formula  symmetry  system  method  remark  result
Sc3MoN4  Pm-3m  -  HSE06  -  mean atomic volume 11 A^3/atom
La₆In₂O  Fm3̄m  -  r2SCAN+rVV10  -  formation enthalpy -1.0 eV per atom
Ca₆VO₈  Fm3̄m  -  r²SCAN  the magnetic order is undecided  net spin moment 0.0 μB/atom
CdZn2Se3  Cc  (101) surface  r2SCAN+rVV10  -  surface formation energy 0.5 J/m2
BaNdCuTe₃  Cmcm  -  r²SCAN  4f levels left out  calculated bandgap energy 0.8 eV
beta-CdP2  P43212  Au on Cd's site  r2SCAN, against HSE06's band edges  -  acceptor level above the VBM 0.56 eV; deepest defect transition level, from the nearer of the VBM and CBM 0.56 eV
Zr₂V₃Ru (101̄0)  P6₃/mmc  -  r²SCAN  -  surface formation energy 2.2 J/m2
Pd₄Cu₅Ge  P1̄  -  r²SCAN  -  bulk modulus B0 169 GPa